DFT results

Compound  Symmetry  Functional  Bulk modulus B [GPa]
BeAl2VO6  P-1, triclinic  r2SCAN+U  200
ZrTi2Be2B2  Cmmm  DFT-r2SCAN  154